Simulation summary

At the r2SCAN+rVV10 level, a neutral Co-on-Al antisite (next to 2 Al, 5 Co and 3 Cu) in Co2Cu2Al3 [Cm] (35-atom cell) shows an electronic DOS in a window of about ±0.4 eV centered on the Fermi energy of 0.398 states/eV per atom, a spin polarization near the Fermi level of -31.83 %, a net spin magnetisation per cell of 14.96 Bohr magnetons and a highest spin magnetic moment among all atomic sites of 1.845 Bohr magnetons.